DFT results

crystal	space group	theory	remark	result
C₆H₁₂CuN₆O₁₀	P1̄	r2SCAN+U+rVV10	-	μ_0M_s 0.037 T
Rb₂Li₂RhO₄	C2/m	r²SCAN	-	closest Li–O contact distance 1.84 Å; closest Rh–O contact distance 2.04 Å; closest Rb–O contact distance 2.82 Å
Cs₄US₅	I4	r2SCAN+rVV10	-	EFG tensor eigenvalue V_zz for Cs -6.35 ×10²¹ V/m²; EFG asymmetry parameter η at the Cs site 0.89; absolute value of the nuclear quadrupole coupling constant of cesium 0.527 MHz; maximum cesium nuclear quadrupole resonance (NQR) frequency 0.103 MHz; EFG tensor eigenvalue V_zz for U 61.6 ×10²¹ V/m²; EFG asymmetry parameter η at the U site 0.00
In₅Te	Cm	r²SCAN	-	calculated density 6.65 g/cc
Rb2Pm2US6	C2/m	r2SCAN+rVV10	-	mean Bader charge on rubidium atoms 0.82 e; mean Bader charge on promethium atoms 1.95 e; mean Bader charge on uranium atoms 2.14 e; mean Bader charge on sulfur atoms -1.28 e
AgBiMnCl₆	P3̄1c	r2SCAN+U+rVV10	-	VB1–VB2 splitting in the spin channel of the VBM 0.00 eV
BaSrBiO₄	I4mm	r²SCAN	-	atomic volume 17.6 Å³ per atom
CuAg₈Zn₂	C2/m	r²SCAN	-	DOS(E_F) 0.27 per eV per atom
Ca₂Ag₄In₅	Immm	r²SCAN	-	average Bader volume of Ca 15.3 Å³; average Bader volume of Ag 23.4 Å³; average Bader volume of In 26.0 Å³
Pd₂ZrSb	P6₃/mmc	r²SCAN	-	mean Bader charge on palladium atoms -0.86 e; mean Bader charge on zirconium atoms 1.74 e; mean Bader charge on antimony atoms -0.03 e
La₂Bi₂O₇	P2₁	r²SCAN	-	stiffness coefficient c44 40.7 GPa; stiffness coefficient c55 27.3 GPa; stiffness coefficient c66 37.6 GPa; stiffness coefficient c15 -10.5 GPa; stiffness coefficient c25 -11.2 GPa; stiffness coefficient c35 4.2 GPa
Sc₄Pt₅Cu	P4/mmm	r²SCAN	-	bulk resistivity times mean free path along the axis where the product is largest 35.9 ×10⁻¹⁶ Ω m²
Sc₂RhAl₃	P6₃/mmc	r²SCAN	-	Curie transition temperature 28 K; T_MFA 45 K; Curie-Weiss temperature θ_CW 45 K; width of the magnon spectrum 239 meV
PaPt3	P63/mmc	r²SCAN	-	partial DOS of Pa 6d states at E_F per eV and Pa atom 0.38; partial DOS of Pa 5f states at E_F per eV and Pa atom 0.69; partial DOS of Pt 5d states at E_F per eV and Pt atom 0.12
CaNi2Al9	I41/amd	r²SCAN	-	hyperbolic bandwidth 0.00 eV; average interband ε₂ between 800 and 2500 nm 75
Ti2CoIr9	P4/mmm	r²SCAN	-	absolute value of the nuclear quadrupole coupling constant of cobalt 24.1 MHz; maximum cobalt nuclear quadrupole resonance (NQR) frequency 5.16 MHz
Bi₂MgPdO₆	P2₁/c	r²SCAN	-	bulk elastic modulus 98 GPa
SrIrSn₂Ge	I4mm	r²SCAN	-	Ir 5d PDOS per atom integrated over occupied states 8.2; band center ε_5d − E_F of occupied Ir states -2.78 eV; Sn 5s PDOS per atom integrated over occupied states 1.5; band center ε_5s − E_F of occupied Sn states -7.25 eV; Sn 5p PDOS per atom integrated over occupied states 2.7; band center ε_5p − E_F of occupied Sn states -3.16 eV
KLiZnSe2	I-4m2	r²SCAN	-	energy separation between the two highest valence bands 0.00 eV
C₁₀H₁₃Cl₃N₄Ni	Cc	r2SCAN+rVV10	-	magnetic moment 0.06 μB per atom
Nb₃SeI₄Cl₃	P3m1	r2SCAN+rVV10	-	calculated bandgap 0.96 eV
Tc(HF2)F4	P-1	r2SCAN+rVV10	-	Curie-Weiss temperature θ_CW 6.6 K
CaBi₆O₄(AsO₄)₄	P1̄	r²SCAN	-	energy separation between the two highest valence bands 0.01 eV
K₃BrF₂	Immm	r2SCAN+rVV10	-	EFG tensor eigenvalue V_zz for Br 1.45 ×10²¹ V/m²; EFG asymmetry parameter η at the Br site 0.33; absolute value of the nuclear quadrupole coupling constant of bromine 10.8 MHz; maximum bromine nuclear quadrupole resonance (NQR) frequency 5.49 MHz; EFG tensor eigenvalue V_zz for F 0.183 ×10²¹ V/m²; EFG asymmetry parameter η at the F site 0.57
LaCdPO	R3̄m	r²SCAN	-	energy above the convex hull 0.0 meV/atom; atomization energy per atom 4.80 eV per atom; calculated density 6.06 g/cc
C₅H₅N₅O₅	C2/c	r2SCAN+rVV10	-	calculated minimum vertical gap between the valence and conduction bands 1.45 eV
CaMgIn₂	Pnma	r²SCAN	-	L* (CIELAB colour) 87; color coordinate a* -1; b* 1; chroma C* 1
Tl2MoBr6	I4/m	r2SCAN+U+rVV10	-	closest Mo–Br contact distance 2.53 Å; closest Tl–Br contact distance 3.41 Å
BaTiGe2O7	C2	r²SCAN	-	Ge 4p PDOS per atom integrated over occupied states 1.0; centroid of the occupied Ge 4p PDOS (E_VBM = 0) -4.07 eV; O 2p PDOS per atom integrated over occupied states 5.0; centroid of the occupied O 2p PDOS (E_VBM = 0) -2.29 eV
ErYO₂(OH)₂	Pm	r²SCAN	4f levels left out	energy above the convex hull 1 meV/atom; calculated density 6.19 g/cc
InZrF₅	C2/c	r²SCAN	-	closest Zr–F contact distance 1.98 Å; closest In–F contact distance 2.48 Å
YRhZnGe2	I-4m2	r²SCAN	-	hyperbolic bandwidth 0.00 eV; average interband ε₂ between 800 and 2500 nm 29